Computed values

compound, symmetry, method, calculated band gap [eV]
ordered AlAs0.8P0.2, Cmc2_1, HSE06 hybrid DFT, 2.44